[r2SCAN] corundum (Al2O3), Co atom occupying an Al lattice site, q = -1, 3 unpaired spins: displacement of Co from the lattice site = 0.11 Å